Task: estimate the DFT (r2SCAN) result for interstitial Zn in Ti5Si3 (P63/mcm).
Answer: μ(Zn) 0.03 μ_B, Ω<sub>rel</sub> 14.2 Å^3, closest Zn-Ti contact 2.47 Å and closest Zn-Si contact 3.16 Å

Q: What does rev-vdW-DF2 with HSE06 band edges give for interstitial Cu in GeSi3 (P-4m2) (an ordered alloy, with the pure elements as reservoirs) (remark: a lower state may be missing; not checked against measurements)?
A: The defect formation energy with E<sub>F</sub> halfway between the VBM and CBM is 1.49 eV and the favored charge state for the Fermi level at the gap center is 1 e.

Task: estimate the transition-state theory on rev-vdW-DF2//r2SCAN+rVV10 result for bis(ethylcyclopentadienyl)ruthenium adsorbed on a full inhibitor layer of iodoethane (bound by EtI → C2H5* + I*; 2.7 per nm²) on bare Cu(111) (1.48 nm² cell) (remark: not checked against measurements; with estimated vibrations).
Answer: base-10 logarithm of the rate constant for desorption of the intact molecule in s⁻¹ at 150 °C 11.9

Task: estimate the ωB97M-V/C-PCM//B3LYP-D4 result for the aqueous oxidation of the Ge-Ge bond of GeH3-GeH3 (a cluster model of germanium) by HO2⁻ (3 further explicit waters, etchant at 1 mol/L, one-step oxidation) (remark: this method missed its lab check; the change with temperature is unreliable; probably too high, as this functional overestimates saddles with a long O-O bond; ωB97M-V's barriers for Ge and SiGe are far above those from measured etch rates).
Answer: log₁₀(k<sub>TST</sub>/s⁻¹) per bond (80 °C, [etchant] = 1 M) -5.3

Q: What does HSE06-D3(BJ)//r2SCAN+rVV10 give for the reaction H* + H* → H2(g) (recombinative desorption) at neighbouring atoms of two dimers in one row (Ge-H and Ge-H) on otherwise clean Si(001)-2×1, with its top two layers of Ge (2.36 nm² supercell) (remark: not checked against measurements; the reference surface relaxed to a lower form)?
A: The reaction energy ΔE<sub>r</sub> to the isolated products is 0.90 eV, the reaction energy with products still adsorbed is 0.78 eV and the energy required to desorb the gaseous product is 0.11 eV.

Q: What does r2SCAN on r2SCAN+rVV10 geometries give for a surface O atom (bonded to 4 La; 2.3 Å below the surface's top heavy atom) of fluorinated hexagonal La2O3(0001), with 15.0 F per nm² (remark: one of several forms of this termination; the surface is metastable, as it has a lower form)?
A: The ground-state Bader charge of O is -1.34 e.

Task: estimate the rev-vdW-DF2 result for the AlN(10-10)-supported Ag_3 cluster (bare support) (minimum-energy configuration found, non-reacted with the surface) (remark: the same calculation in r2SCAN+rVV10 missed its lab check).
Answer: binding energy per atom relative to isolated adatoms (positive = bound) 0.57 eV, E<sub>detach</sub> (one atom to an isolated adatom) 0.49 eV, energy per atom relative to the bulk metal 0.75 eV and energy released per atom on forming the adsorbed cluster from free gas-phase atoms (positive if exothermic) 2.01 eV

Task: estimate the DFT (r2SCAN) result for Si-on-Hf substitutional defect near the amorphous HfO<sub>2</sub>/amorphous InGaZnO<sub>4</sub> heterointerface (2.5 Å deep in the a-HfO<sub>2</sub> layer measured from interface 2, bonded to 6 O) (remark: one site in one model; a metastable level in HSE06; the glass itself may hold the carrier; includes a wider rearrangement of the stack; the same calculation in HSE06 missed its lab check).
Answer: trap energy E<sub>T</sub> − E<sub>V</sub> for the +2/+1 transition, with respect to the a-InGaZnO<sub>4</sub> valence band 0.83 eV